{"formula": "AuInP2", "sg": "P-4m2", "xc": "PET-OMat-S (machine-learned potential)", "lowest optical phonon at the zone centre (negative if imaginary) [cm⁻¹]": 69.55}